Computed values

Formula & Case & Theory & Remark & Adsorption energy (negative if bound) [eV] \\
\hline
H$_2$O adsorbed on a clean amorphous Al$_2$O$_3$ surface & not dissociated, surface concentration 0.90E14 cm-2 & RPBE-D3//r²SCAN+rVV10 & not checked against measurements; one small patch, and a learned potential made the glass; at best metastable, as a reacted form is lower in r2SCAN+rVV10 & -1.12 \\